DFT-r2SCAN run on MgTa₂S₄ (Imm2), at 4 GPa finished: average volume per atom = 17.6 Å3/atom
DFT-r2SCAN run on BaTl₂Se₂O₈ (R3̄m) finished: electron effective mass m* = 0.60 mₑ
DFT-r2SCAN run on Zr6FeCu5 (Immm) finished: average volume per atom = 17.0 Å3/atom
DFT-r2SCAN run on BaCuPS4 (I-4) finished: elastic constant C33 = 31.68 GPa, elastic constant C44 = 7.52 GPa, Hill-averaged Poisson ratio = 0.373, longitudinal acoustic velocity (polycrystalline average) = 3.838 km s⁻¹, transverse acoustic velocity vT in polycrystalline form = 1.729 km s⁻¹, Debye characteristic temperature from elastic data = 195.5 K
DFT-r2SCAN run on CsRb3Gd4O8 (R-3m) finished: Debye characteristic temperature from elastic data = 333.4 K
DFT-PBEsol run on Si5S6 (C2/m), -1.6% uniaxial strain along [100] finished: calculated band gap = 0.00 eV
DFT-HSE06 run on USbAsO6, sheet, +1% biaxial strain in its plane (remark: doubtful) finished: ionization potential = 6.95 eV
r2SCAN+rVV10 run on InGeSb (P6₃mc) finished: electronic density of states near the Fermi level (within about 0.2 eV) = 0.394 states/eV per atom
vdW-DF2 run on TiMoSe₂Te₂ (C2/m) finished: calculated band gap = 0.00 eV
PET-OMat-S (machine-learned potential) run on VGe₂ (I4/mmm) finished: elastic constant C44 = 125.1 GPa, Hill-averaged Poisson ratio = 0.222, longitudinal acoustic velocity (polycrystalline average) = 5.847 km s⁻¹, transverse acoustic velocity vT in polycrystalline form = 3.494 km s⁻¹, Debye characteristic temperature from elastic data = 467.6 K
DFT-HSE06 run on ZrMoWO₈ (Cm) finished: calculated minimum vertical band gap = 4.215 eV
GW (G0W0 from r2SCAN) run on KBaP (F4̄3m) finished: calculated minimum vertical band gap = 2.270 eV
DFT-HSE06 run on Pb₄Cd₂Se₃Te₃ (Cm), at 3 GPa finished: calculated minimum vertical band gap = 1.143 eV
PET-OMat-S (machine-learned potential) run on FeIr₃ (Pm3̄m) (remark: not the ground state) finished: longitudinal acoustic velocity (polycrystalline average) = 4.388 km s⁻¹, transverse acoustic velocity vT in polycrystalline form = 2.912 km s⁻¹, Debye characteristic temperature from elastic data = 394.2 K
r2SCAN+rVV10 run on PdAu4 (Immm) finished: average volume per atom = 16.7 Å3/atom
DFT-PBEsol run on Ga₂In₃N₅ (I4/mmm) finished: electronic density of states near the Fermi level (within about 0.2 eV) = 0.097 states/eV per atom